DFT results

RPBE at r2SCAN's lattice gives Al on Si's site next to interstitial H in β-Si3N4 [P63/m] (charge 0, C1 symmetry, local vibrational mode: the highest of 5, mainly a stretch of N-H) (remark: rough, as the stretch pulls hard on its neighbours) a wave number within the harmonic approximation of 2620 cm^-1.
rev-vdW-DF2 predicts that the band of the scissor of CH2 bonded to C and N (mixed with the antisymmetric deformation of CH3 bonded to N; the higher in wavenumber of 2 such; 2 modes per cell) at the reacting site after the step O-H* + Hf(NEtMe)4 → O-Hf(NEtMe)3* + HNEtMe on amorphous SiO2 with 4.1 OH per nm² (1.5 nm² cell) (remark: such values missed their lab check in r2SCAN+rVV10; one small patch, and a learned potential made the glass; the product may have lower forms) has an intensity-weighted ⟨ν̃_harm⟩ of 1462 cm^-1.
r2SCAN predicts that interstitial H next to interstitial N in wurtzite GaN [P63mc] (charge +1, C1 symmetry, local vibrational mode: the 3rd highest of 7, mainly a stretch of N-N) has a wave number within the harmonic approximation of 1272 cm^-1, a localised-mode wavenumber in the harmonic approximation for ¹⁵N rather than ¹⁴N on the defect's N site of 1250 cm^-1 and an ω_harm (¹⁴N → ¹⁵N at an N 1.34 Å from the defect N) of 1251 cm^-1.
PBEsol at r2SCAN's lattice predicts that C on O's site next to Hf on Ga's site in β-Ga2O3 [C2/m] (charge -1, at a 6-fold site of Ga and a 4-fold site of O, C1 symmetry, local vibrational mode: the only one, mainly a stretch of Ga-C) (remark: its lab check passed, but had no case like this) has a wave number within the harmonic approximation of 909 cm^-1.
r2SCAN+rVV10 predicts that the band of the wag of NH2 bonded to Si (mixed with the Si-N stretch of NH2 bonded to Si; the higher in wavenumber of 2 such; one mode per cell) at the reacting site after the step N-H* + MoO2Cl2 → N-MoO2Cl* + HCl on Si(100)-(2×1) with coadsorbed NH₂ and H (one pair per dimer, all NH₂ along one edge of the dimer row) (simulation cell of 1.2 nm²) (remark: the product may have lower forms) has a wave number (harmonic) of 623 cm^-1 and a harmonic wavenumber ν̃ of the deuterated analogue (D instead of H) of 496 cm^-1.
r2SCAN+rVV10 predicts that the band of the antisymmetric Mo-F stretch of F bonded to Mo (mixed with the bend of OH bonded to two Al; the higher in wavenumber of 2 such; one mode per cell) at the reacting site after the step O-H* + MoF6 → O-MoF5* + HF on hydroxylated α-Al2O3(0001), with 15.3 bridging OH per nm² (1.4 nm² cell) (remark: such values missed their lab check in r2SCAN+rVV10; the product may have lower forms; less sure, as it couples to atoms that were held) has a wave number (harmonic) of 610 cm^-1.
PBEsol gives the band of the symmetric P-H stretch of PH2 bonded to P (one mode per cell) at the reacting site after the step PH3(g) + H* → PH2* + H2(g) (at a surface P atom; with one H on each dimer) on H-covered In0.5Ga0.5P(001)-2×2 (simulation cell of 1.3 nm²) (remark: the product may have lower forms) a wave number (harmonic) of 2294 cm^-1.
PBEsol gives the band of the bend of OH bonded to two Hf (the 2nd highest in wavenumber of 4 such; one mode per cell) at the reacting site after the step O-H* + SiMe3(NMe2) → O-SiMe3* + HNMe2 on hydroxylated m-HfO₂(1̄11) with 2.3 terminal and 2.3 bridging OH groups per nm² (simulation cell of 1.3 nm²) (remark: such values missed their lab check in r2SCAN+rVV10; the product may have lower forms) a wave number (harmonic) of 947 cm^-1.
RPBE at r2SCAN's lattice gives the Zn_Al–Hᵢ pair in w-AlN (charge 0, C3v symmetry, local vibrational mode: the only one, mainly a stretch of N-H) a wave number within the harmonic approximation of 3443 cm^-1.
r2SCAN+rVV10 predicts that the band of the N-C stretch of CH3 bonded to N (mixed with the C-C stretch of CH3 bonded to C; skeletal bend at Hf bonded to Ge and three N; the lower in wavenumber of 2 such; 3 modes per cell) at the reacting site after the step Ge-H* + Hf(NEtMe)4 → Ge-Hf(NEtMe)3* + HNEtMe on H-terminated Ge(100)-(2×1) (one H per dimer atom) (simulation cell of 1.3 nm²) (remark: the product may have lower forms) has an intensity-weighted ⟨ν̃_harm⟩ of 1017 cm^-1.
RPBE at r2SCAN's lattice gives the Hᵢ–Hᵢ pair in HfSiO₄ [I4₁/amd, #141] (charge 0, C2 symmetry, local vibrational mode: the highest of 2, mainly a stretch of H-H) a wave number within the harmonic approximation of 4369 cm^-1.
r2SCAN+rVV10 predicts that the band of the rock of CH3 bonded to Si (the highest in wavenumber of 3 such; 3 modes per cell) at the reacting site after the step Si-H* + SiMe3(NMe2) → Si-SiMe3* + HNMe2 on 4H-SiC(0001), with one H on each top Si atom (1.0 nm² cell) (remark: the product may have lower forms) has an intensity-weighted ⟨ν̃_harm⟩ of 854 cm^-1 and a harmonic wavenumber ν̃ of the deuterated analogue (D instead of H) of 706 cm^-1.
rev-vdW-DF2 predicts that the band of the rock of GeH3 bonded to Si (mixed with the motion of the slab's own bonds; 2 modes per cell) at the reacting site after the step GeH4(g) → GeH3* + H* (at the two atoms of one dimer (bare Si and bare Si)) on clean Si0.5Ge0.5(001)-2×1 (simulation cell of 2.5 nm²) (remark: the product may have lower forms) has an intensity-weighted ⟨ν̃_harm⟩ of 447 cm^-1.
r2SCAN gives the Be_In–Hᵢ pair in ZB InP (charge 0, C3v symmetry, local vibrational mode: the 2nd highest of 7 found about its light atoms, 2-fold degenerate) (remark: further local modes may be missing) a wave number within the harmonic approximation of 554 cm^-1, a vibrational wavenumber in the harmonic approximation using a cell with 64 sites and a single k point of 562 cm^-1 and a harmonic frequency with the defect's H replaced by D of 550 cm^-1.
ωB97X-D3(BJ) gives gaseous SiF2Br (name: bromodifluorosilyl radical) a harmonic vibrational wavenumber (mode 1 of 6, in increasing order) of 185 cm^-1, a harmonic vibrational wavenumber (mode 2 of 6, in increasing order) of 224 cm^-1, a harmonic vibrational wavenumber (mode 3 of 6, in increasing order) of 339 cm^-1, a harmonic vibrational wavenumber (mode 4 of 6, in increasing order) of 465 cm^-1, a harmonic vibrational wavenumber (mode 5 of 6, in increasing order) of 869 cm^-1 and a harmonic vibrational wavenumber (mode 6 of 6, in increasing order) of 940 cm^-1.
ωB97X-D3(BJ) gives gaseous SiFCl2⁺ (singlet, cation of: dichlorofluorosilyl radical) a harmonic vibrational wavenumber (mode 1 of 6, in increasing order) of 193 cm^-1, a harmonic vibrational wavenumber (mode 2 of 6, in increasing order) of 264 cm^-1, a harmonic vibrational wavenumber (mode 3 of 6, in increasing order) of 281 cm^-1, a harmonic vibrational wavenumber (mode 4 of 6, in increasing order) of 543 cm^-1, a harmonic vibrational wavenumber (mode 5 of 6, in increasing order) of 807 cm^-1 and a harmonic vibrational wavenumber (mode 6 of 6, in increasing order) of 1072 cm^-1.
RPBE at r2SCAN's lattice predicts that As on Ga's site next to O on As's site in zinc-blende GaAs [F-43m] (charge -1, Cs symmetry, local vibrational mode: the highest of 2, an asymmetric Ga-O-Ga stretch) (remark: may depend on the cell's size and k-points) has a wave number within the harmonic approximation of 523 cm^-1.
ωB97X-D3(BJ) gives gaseous IrHCl⁺ (triplet, cation of: chlorohydridoiridium) a harmonic vibrational wavenumber (mode 1 of 3, in increasing order) of 479 cm^-1, a harmonic vibrational wavenumber (mode 2 of 3, in increasing order) of 606 cm^-1 and a harmonic vibrational wavenumber (mode 3 of 3, in increasing order) of 2427 cm^-1.
ωB97X-D3(BJ) predicts that gaseous Mg(SH)⁻ (singlet, anion of: (sulfanyl)magnesium) has a harmonic vibrational wavenumber (mode 1 of 3, in increasing order) of 301 cm^-1, a harmonic vibrational wavenumber (mode 2 of 3, in increasing order) of 386 cm^-1 and a harmonic vibrational wavenumber (mode 3 of 3, in increasing order) of 2717 cm^-1.